With DFT (PBEsol), we obtain for SnNi3Ca2 [#166] a bulk elastic modulus of 91 GPa. With DFT (LDA), we obtain for CuNCO [#63] a bulk elastic modulus of 37 GPa. With r2SCAN+D3(BJ), we obtain for Sc2AsPSe8 [#5] a bulk elastic modulus of 33 GPa. With DFT (PBEsol), we obtain for AgAlSeTe [Cc] a bulk elastic modulus of 55 GPa. Calculations on Sr3Ag2Cd2P4 [P-3m1] with DFT (PBEsol) yield a bulk elastic modulus of 62 GPa. With PET-OMat-S+D3(BJ) (machine-learned potential), we obtain for CaCsSb [#129] a bulk elastic modulus of 19 GPa. With MACE-MPA-0 (machine-learned potential), we obtain for Y2SeS [#160] a bulk elastic modulus of 82 GPa. With DFT (PBEsol), we obtain for Os2O5 [#12] a bulk elastic modulus of 142 GPa. Calculations on Cd6S2Se3Te [#156] with Stillinger-Weber (force field) yield a bulk elastic modulus of 53 GPa. With PBE0-1/3, we obtain for Zn4CdSTe4 [#82] a bulk elastic modulus of 52 GPa. Calculations on Al4CuNi2Co [#47] with hybrid DFT (HSE06) yield a bulk elastic modulus of 164 GPa. With DFT (PBEsol), we obtain for ZnCs2Cl2Br2 [#139] a bulk elastic modulus of 17 GPa. Calculations on AlGaAg2Sr [#44] with PET-OMAD-S (machine-learned potential) (remark: doubtful: it relaxed to a cell whose proportions differ from the given one's by over 8%) yield a bulk elastic modulus of 60 GPa. With PET-OMat-S (machine-learned potential), we obtain for VZr3Ti2N6 [P-3m1] a bulk elastic modulus of 242 GPa. With GFN1-xTB (tight binding), we obtain for Ti5TaC3 [#157] a bulk elastic modulus of 207 GPa. With DFT (PBEsol), we obtain for CGe2Si2 [#44] a bulk elastic modulus of 107 GPa. Calculations on Ta2HfAsP2 [Amm2] with DFT (PBEsol) yield a bulk elastic modulus of 181 GPa. With Stillinger-Weber (force field), we obtain for ZnHg2Cd2STe4 [#8] a bulk elastic modulus of 49 GPa. With MACE-MPA-0 (machine-learned potential), we obtain for FeCrTi2 [#225] a bulk elastic modulus of 189 GPa. Calculations on TiTaGe [#69] with PET-MAD-S 1.6 (machine-learned potential) yield a bulk elastic modulus of 155 GPa. Calculations on NiWTi2 [#123] with hybrid DFT (HSE06) yield a bulk elastic modulus of 183 GPa. Calculations on LaClBrI [#160] with PET-MAD-S 1.6+D3(BJ) (machine-learned potential) yield a bulk elastic modulus of 26 GPa. Calculations on ScYSrTe4 [#10] with DFT (PBEsol) yield a bulk elastic modulus of 34 GPa. With PET-OMAD-S (machine-learned potential), we obtain for Ag2BeGeTe3Se [#1] a bulk elastic modulus of 51 GPa. Calculations on V2WC2 [R3m] with DFT (PBEsol) yield a bulk elastic modulus of 297 GPa. Calculations on Sn8CuCo [#21] with DFT (PBEsol) yield a bulk elastic modulus of 66 GPa. Calculations on Ag3AsSe4 [#215] with DFT (PBEsol) yield a bulk elastic modulus of 58 GPa. Calculations on Ta2Nb2CN [P-3m1] with hybrid DFT (HSE06) yield a bulk elastic modulus of 272 GPa. With PET-OMAD-S+D3(BJ) (machine-learned potential), we obtain for YGa4N5 [I4/m] a bulk elastic modulus of 188 GPa. Calculations on CsRb2Na3As2 [R-3m] with DFT (PBEsol) yield a bulk elastic modulus of 13 GPa. With SOGGA, we obtain for AlAuTe2 [#122] a bulk elastic modulus of 59 GPa. Calculations on BaCsP [#129] with PET-OMat-S+D3(BJ) (machine-learned potential) yield a bulk elastic modulus of 19 GPa.